## rutile titanium(IV) oxide (P4₂/mnm), Cr_Ti, charge 0, spin 1, about C2 symmetry, nucleus: Ti with 6 O at 1.92 to 2.05 Å, 3.52 Å from the atom with the most spin, mean of 4 alike
r2SCAN on HSE06 geometries results
remark: not checked against measurements
quadrupole coupling eQVzz/h of ⁴⁷Ti: -18.4 MHz